monoclinic P21/c phase of Hf0.75Zr0.25O2 with 6.25% uncompensated vacancies on the O sublattice, zero pressure, one Hf24Zr8O60 SQS
functional: DFT (LDA)
remark: not checked against measurements
relative energy with respect to the ferroelectric Pca2_1 phase: -30.5 meV per formula unit

anion-site S-doped P21/c monoclinic ZrO2 at 3.12% of anion sites, variable-cell relaxation to zero stress, Zr32O62S2 supercell
functional: DFT-r2SCAN
remark: not checked against measurements
relative energy with respect to the ferroelectric Pca2_1 phase: -55.4 meV per formula unit

antipolar o-Hf0.5Zr0.5O2 (Pbca) with 6.25% of cation sites occupied by Ba and 6.25% by W, zero pressure, one Hf14Zr14Ba2W2O64 SQS
functional: DFT-r2SCAN
remark: not checked against measurements
relative energy with respect to the ferroelectric Pca2_1 phase: -2.5 meV per formula unit

antipolar o-Hf0.5Zr0.5O2 (Pbca) with 6.25% of cation sites occupied by Mg and 12.5% by Ta, zero pressure, one Hf13Zr13Ta4Mg2O64 SQS
functional: DFT-PBEsol
remark: not checked against measurements
relative energy with respect to the ferroelectric Pca2_1 phase: -9.4 meV per formula unit